Computed values

4H-SiC, point defect Mo_Si, 4H host, defect of charge +2 at the Si site having 4 C atoms between 1.89 and 1.90 Å away | r²SCAN (remark: such values missed their lab check) | initial-state C 1s binding-energy shift from the perfect crystal (one atom 1.9 Å from the defect's centre) 1.68 eV | initial-state C 1s binding-energy shift from the perfect crystal (mean over 3 atoms 2.0 Å from the defect's centre) 1.52 eV